Simulation summary

P42/nmc tetragonal HfO2:(Gd,F), Gd on 3.12% of cation sites, F on 1.56% of anion sites, fully relaxed, single Hf31GdO63F SQS | PBEsol (remark: not checked against measurements) | shortest pseudocubic lattice parameter: 5.059 angstrom | second-longest pseudocubic lattice parameter: 5.059 angstrom | largest pseudocubic lattice parameter: 5.181 angstrom
4H-SiC(0001) surface with each topmost Si atom terminated by one H, band of the Si-H stretch of SiH bonded to three C (5 modes per cell) at the reacting site before the step Si-H* + HfCl4 → Si-HfCl3* + HCl, cell area 1.0 nm² | rev-vdW-DF2 | intensity-weighted average harmonic wavenumber: 2119 1/cm
wurtzite Al0.67Sc0.33N(0001) capacitor with short-circuited Al(111) electrodes, 8 cation planes thick, ordered alloy with zigzag chains of the rarer cation, fcc Al strained to fit the film, abrupt single-domain model, with 1/3 N removed and 1/3 O added for each outermost cation at its top interface, polarized toward the top interface, planes counted from the interface that the polarization points away from | r2SCAN+rVV10 (remark: not checked against measurements; an electrode reconstructed) | Fermi-level density of states of cation layer 1: 0.033 per eV per cation | Fermi-level density of states of cation layer 2: 0.0047 per eV per cation | Fermi-level density of states of cation layer 3: 0.00074 per eV per cation | Fermi-level density of states of cation layer 4: 0.00019 per eV per cation | Fermi-level density of states of cation layer 5: 0.00025 per eV per cation | Fermi-level density of states of cation layer 6: 0.0015 per eV per cation
the gas-phase dissociative ionization e⁻ + GeClBr2 → GeBr2 + Cl⁺ + 2 e⁻ | PBE0-D3(BJ)//ωB97X-D3(BJ) (remark: not checked against measurements) | thermochemical reaction threshold ΔE(0 K): 15.10 eV
amorphous mixed oxide of indium, gallium and zinc in the atomic proportions 1:1:2, O atom (bonded to 1 In, 1 Ga and 2 Zn; to 1 In, 1 Ga and 1 Zn without the defect; 3.47 Å from the defect) at an O vacancy holding two H (charge +2; as one H on metal and a hydroxyl; the missing O was bonded to 2 In and 2 Zn; nearest metals In at 2.0 Å, Zn at 2.5 Å, In at 2.8 Å, Zn at 3.1 Å and Zn at 3.5 Å) | HSE06 on r2SCAN geometries (remark: such values missed their lab check; a learned potential made the glass) | oxygen-17 quadrupolar coupling C_Q: -1.10 MHz
O vacancy defect near the interface of an amorphous Al2O3 film with a β-Ga2O3(-201) substrate, at a depth of 5.4 Å in amorphous Al2O3 from interface 2, 3-fold coordinated by Al | r²SCAN (remark: one site in one model; a metastable level in HSE06; not converged with the cell's size; the same calculation in HSE06 missed its lab check) | (+1/0) CTL referenced to the VBM of β-Ga2O3: 2.96 eV
polar orthorhombic (Pca21) ZrO2, (111) film at +2% biaxial strain, uniform polarization reversal with oxygen crossing the cation planes, through Pbcm | LDA (remark: the same calculation in r2SCAN+rVV10 missed its lab check; real films switch at far lower fields) | forward-switching intrinsic E_c, from the steepest gradient of the energy–polarization path: 15.6 MV/cm | intrinsic coercive field from the maximum slope of the switching path, backward: 15.6 MV/cm
amorphous mixed oxide of indium, gallium and zinc in the atomic proportions 1:1:4, O atom (bonded to 3 In and 1 Zn; 3.19 Å from the defect) at an O vacancy holding one H (charge +1; as H on metal; the missing O was bonded to 1 In and 2 Zn; nearest metals Zn at 1.8 Å, In at 2.0 Å, Zn at 3.0 Å, Zn at 3.1 Å and Ga at 3.1 Å) | r²SCAN (remark: such values missed their lab check; a learned potential made the glass) | oxygen-17 quadrupolar coupling C_Q: 1.44 MHz | asymmetry parameter η of the electric field gradient tensor: 0.86
SiO2(101) (α-cristobalite, single SiOH: 4.9 nm⁻²), C atom (in CH4Cl2HfN; bonded to 3 H and N) of the adsorbed product of the step O-HfCl3* + MeNH2 → O-HfCl2(NHMe)* + HCl (earlier: HfCl4 binds at O-H and loses Cl as HCl), areal coverage of 0.61 per square nanometer | PBEsol ΔSCF on r2SCAN+rVV10 geometries (remark: not checked against measurements; the product may have lower forms) | core-level C 1s binding-energy shift (relative to C bonded to 3 H and N in gaseous MeNH2): -0.57 eV
β-Si3N4(0001) slab carrying 6.0 OH and 6.0 NH surface groups per nm², reaction O-H* + MoO2Br2 → O-MoOBr2(OH)*, 1.50 nm² supercell, gas pressure 10 Pa | transition-state theory on r2SCAN+rVV10 (remark: this method missed its lab check on sticking probabilities; a lower path may exist; the slab has a lower form; with estimated vibrations) | lg(A/s⁻¹) for the forward reaction of the adsorbed reactant, T = 250 °C: 13.6 | log k (base 10, k in s⁻¹) for the surface reaction from the adsorbed state at 250 °C: 1.4
non-crystalline Ta2O5 with 4.7 surface OH per nm², reaction O-H* + ZrCp(NMe2)3 → O-Zr(C5H5)(NMe2)2* + HNMe2 (first ligand exchange), 1.27 nm² surface cell | ωB97M-V//r2SCAN+rVV10 (remark: not checked against measurements; one patch of a glass that a learned potential made) | reactant adsorption energy (negative if bound): -1.50 eV | E(separated products) − E(separated reactants): -1.90 eV | energy of reaction from isolated reactants to isolated products, at the best site identified: -2.04 eV | reaction energy from separated reactants to adsorbed products, before desorption: -2.96 eV | energy of desorption of the gaseous product: 1.07 eV
the gas-phase ion-pair formation e⁻ + PH2(NHMe) → PH2⁻ + NHMe⁺ (rearranged) + e⁻ | CCSD(T)//ωB97X-D3(BJ) (remark: not checked against measurements) | thermochemical reaction threshold ΔE(0 K): 7.77 eV
corundum (Al2O3), substitutional bromine on the oxygen site, total magnetic moment 1 μB for q = +2 and 0 μB for q = +1, metastable configuration at q = +2 | DD-r2SCAN (remark: one charge is never the lowest (negative U); one vibration describes it poorly; such values missed their lab check) | Huang–Rhys factor S for relaxation in charge state +2 from the geometry of charge state +1: 43 | effective vibrational energy ħΩ of the charge +2 state along the +2/+1 configuration coordinate: 25 meV | Huang–Rhys factor S for relaxation in charge state +1 from the geometry of charge state +2: 63 | effective vibrational energy ħΩ of the charge +1 state along the +2/+1 configuration coordinate: 34 meV | full width at half maximum of the emission band at 0 K for electron capture at charge +2: 0.59 eV
clean (010) surface of β-Ga2O3, surface O atom (bonded to 4 Ga; 1.6 Å below the adsorbate-free surface's top heavy atom) beside reacted EtSH (split into C2H5S (on Ga) and H (on O)), areal coverage of 0.73 per square nanometer | PBEsol ΔSCF on r2SCAN+rVV10 geometries (remark: its lab check passed, but had no case like this; the surface is metastable, as it has a lower form; other products may be lower) | O 1s binding energy (referenced to the vacuum level of the adsorbate-free surface, calibrated to one measured line): 536.90 eV | O 1s CLS relative to the substrate component: 0.48 eV
elementary step CH3NC(CH3)O* + O* → CH3C(O)NCH2* + OH* on Ru(0001) | harmonic transition-state theory on optB88-vdW//rev-vdW-DF2 (remark: the same calculation in rev-vdW-DF2 missed its lab check on barriers) | log10 of the forward rate constant in s⁻¹ at 200 °C, per site at unit coverages: -2.1 | log10 of the forward rate constant in s⁻¹ at 300 °C, per site at unit coverages: 0.5 | log10 of the forward rate constant in s⁻¹ at 400 °C, per site at unit coverages: 2.3 | base-10 logarithm of the per-site reverse rate constant in s⁻¹ at 300 °C and unit coverages: 4.1
gas-phase reaction NH3 + Si(OH)3(Si(OH)3) → SiH(OH)3 + Si(OH)3(NH2), second reactant: a molecular model of an oxygen vacancy, which is an Si-Si bond; surface modeled: silica | PW6B95-D3(BJ) on a saddle from the learned potential OrbMol-v2 (remark: not checked against measurements; DFT didn't confirm this saddle) | electronic energy of the transition state for step 2 of 2 on the singlet pathway relative to the separated reactants: 56.8 kJ mol⁻¹
dissociative electron capture by gaseous TiOBr to give TiBr⁻ and atomic oxygen | ωB97M-V//ωB97X-D3(BJ) (remark: not checked against measurements) | thermochemical reaction threshold ΔE(0 K): 5.68 eV
a-In-Zn-O (cation ratio In:Zn = 1:3), Zn atom (with a share of the trapped electrons; neighbours O at 1.92 and 1.94 Å; nearest metal Zn at 2.39 Å; 1.74 Å from the defect) at an O vacancy holding one H (charge -1; as H on metal; the missing O was bonded to 1 In and 3 Zn; nearest metals Zn at 1.5 Å, Zn at 1.7 Å, Zn at 1.8 Å, Zn at 2.6 Å and Zn at 2.9 Å) | r²SCAN (remark: such values missed their lab check; a learned potential made the glass; metals trap two of the electrons, and in HSE06 such forms are almost never as stable as charge +1) | ⁶⁷Zn quadrupole coupling constant (C_Q): 44.2 MHz | asymmetry parameter η of the electric field gradient tensor: 0.23
a single Co adatom on Cu(111) with In in a quarter of its top layer | RPBE (remark: the same calculation in r2SCAN+rVV10 missed its lab check on metal adatoms; the added element's arrangement is assumed) | adatom adsorption energy, E_ads = E(slab+atom) − E(slab) − E(atom): -2.651 eV
amorphous In-Ga-Zn oxide (In:Ga:Zn = 4:1:1), In atom (bonded to 6 O; 3.98 Å from the defect) at an O vacancy holding one H (charge +1; as H on metal; the missing O was bonded to 2 In and 1 Ga; nearest metals In at 2.0 Å, In at 2.2 Å, Ga at 2.9 Å, In at 3.3 Å and In at 3.9 Å) | r²SCAN (remark: such values missed their lab check, which had only other elements; a learned potential made the glass; includes a lasting rearrangement of the glass) | C_Q(¹¹⁵In): 244 MHz | asymmetry parameter η of the electric field gradient tensor: 0.80
GeSi3 (No. 115), substitutional vanadium on the silicon site, ordered alloy, host site 2g (neighbors: 2 × Si, 2 × Ge, ⟨d⟩ = 2.38 Å) | DD-RSH-CAM (remark: this method missed its lab check) | highest stable defect charge state: 0.00 e | lowest stable charge state: -1 e
the reaction CH3C(CH3)OH* → CH3C(CH2)OH* + H* on Mo(110) | rev-vdW-DF2 (remark: not checked against measurements) | reaction energy with each species adsorbed separately: -0.86 eV
isolated neutral P–Br diatomic system, lowest state found, referenced to the free atoms | scalar-relativistic CCSD(T) (remark: not checked against measurements) | interatomic potential energy U(r) at r = 1.6 Å: 4.308 eV | interatomic potential energy U(r) at r = 1.8 Å: -0.575 eV | interatomic potential energy U(r) at r = 2 Å: -2.297 eV
(2×1) reconstruction of clean Si(001), band of the Si-Si stretch of SiH2 bonded to two Si (mixed with the motion of the slab's own bonds; the higher in wavenumber of 2 such; one mode per cell) at the reacting site after the step SiH2(g) → SiH2* (at the two atoms of one dimer (bare Si and bare Si)), cell area 2.4 nm² | rev-vdW-DF2 (remark: the product may have lower forms) | ν̃_harm: 494 1/cm